- Cr6ZnSi (P4/mmm): DFT (r2SCAN) (remark: doubtful; without LO-TO splitting) highest zone-center phonon 347 cm⁻¹